Calculated properties

formula & case & method & remark & oxygen K-edge XAS onset (0.25 Mb cross-section threshold) [eV] & center of mass of the O K-edge XAS spectrum between 528 and 548 eV [eV] & position of the 1st of 4 absorption peaks at the O K edge [eV] & energy of the 2nd of 4 maxima in the oxygen K-edge X-ray absorption spectrum [eV] & O K-edge absorption peak energy (3rd of 4 peaks) [eV] & 4th peak energy in O K-XANES (of 4 peaks) [eV] \\
\hline
amorphous phase of InGaZnO$_{4}$ (270 K/ps quench) & O atom (neighbours Zn at 1.94 Å (which has 4 O), In at 2.05 Å (5 O), In at 2.06 Å (5 O)), pristine, quenched model 2, 1 eV broadening, energies calibrated against the measured ZnO peak & r2SCAN with half a core hole & such values missed their lab check; a learned potential made the glass & 530.95 & 538.79 & 533.0 & 536.4 & 544.4 & 546.5 \\